formula; system; method; remark; result
H-covered Si(100)-(2×1) at 1 ML (one H per dimer atom); reaction Si-H* + AlEt3 → Si-AlEt2* + C2H6 (ligand exchange on a hydrogen-ended surface), 1.18 nm² cell; HSE06-D3(BJ)//r2SCAN+rVV10; not checked against measurements; "forward reaction barrier from the adsorbed state 0.83 eV; TS energy vs. separated reactants -0.01 eV; Ea,rev (from adsorbed products) 1.38 eV; overall reaction barrier, maximum energy rise from any state to a subsequent state, including product desorption 0.83 eV"
α-cristobalite SiO2(101) at a coverage of 4.9 Cl nm⁻²; reaction aniline → NHPh* + H* (by N-H scission, opening one of the surface's Si-O bonds), 1.63 nm² cell; optB88-vdW//r2SCAN+rVV10; r2SCAN+rVV10 missed its lab check on barriers; "transition-state energy relative to the adsorbed state 1.71 eV; apparent activation energy relative to the separated reactants 1.17 eV"
bare Pd(111); etch step CCl4(g) → CCl3 (on 2 Pd) + Cl (on 3 Pd), where the CCl3 is held only through its Cl, with no bond from its C to the surface (CCl4 breaking its C-Cl bond), 1.05 nm² cell; r2SCAN+rVV10; "not checked against measurements; a barrierless path may exist; r2SCAN+rVV10's magnetism here may be an artefact"; "intrinsic barrier from the adsorbed state 0.12 eV; ETS relative to the separated reactants -0.91 eV; overall barrier (largest rise from any state to a later one) 0.12 eV"
4H-SiC(0001) surface with each outermost Si atom capped by a single H; reaction Si-H* + MoOCl4 → Si-Cl* + MoHOCl3, 0.98 nm² cell; optB88-vdW//r2SCAN+rVV10; "r2SCAN+rVV10 missed its lab check on barriers; an electron probably moves on adsorption; on the hexagonally stacked one of this polytype's two terraces"; transition-state energy relative to the adsorbed state 1.86 eV
borosilicate glass (Si30B8O72 model, Si:B = 15:4); reaction B-O + H2O → B-OH + H-O of one molecule with one B-O bond, at one 1.37 Å bond picked as typical, with the attacked B bonded to 3 O, and the leaving O to 1 B and 1 Si at an angle of 130° to the bond; r2SCAN+rVV10; "barely checked against measurements; the glass is a bond-switching model; other bonds change too; probably about 0.2 eV too low, to judge by coupled cluster on molecules"; energy barrier relative to the most stable pre-reaction complex at the bond 1.35 eV
Si0.5Ge0.5(100)-(2×1), with one Cl on each dimer atom; etch step (*Ge)(*GeCl)(*Si)SiCl + Cl2(g) → (*Ge)(*Si)SiCl2 + *GeCl2 (Cl2 breaking the Si-Ge dimer bond), 1.22 nm² cell; rev-vdW-DF2//r2SCAN+rVV10; "r2SCAN+rVV10 missed its lab check on barriers; a lower path may exist; one random arrangement of the alloy"; "intrinsic barrier from the adsorbed state 0.93 eV; ETS relative to the separated reactants 0.74 eV; barrier height for the reverse reaction 2.31 eV; overall barrier (largest rise from any state to a later one) 0.93 eV"
Ru(0001) bearing 1.0 terrace Cl per nm²; etch step *RuO + *Cl → RuOCl(g) (the Ru is an adatom, and takes Cl from the terrace), 1.01 nm² cell; RPBE//r2SCAN+rVV10; "not checked against measurements; a higher saddle may lie on the way"; "energy barrier 0.43 eV; reverse activation barrier relative to the adsorbed products 0.51 eV"
zinc-blende ZnS(110), with one H2S for each top Zn, a third of them split into SH and H; reaction S-H* + HfCl4 → S-HfCl3* + HCl (first ligand exchange), 1.22 nm² cell; rev-vdW-DF2//r2SCAN+rVV10; r2SCAN+rVV10 missed its lab check on barriers; "forward reaction barrier from the adsorbed state 0.71 eV; TS energy vs. separated reactants -0.18 eV; Ea,rev (from adsorbed products) 0.01 eV; overall reaction barrier, maximum energy rise from any state to a subsequent state, including product desorption 0.88 eV"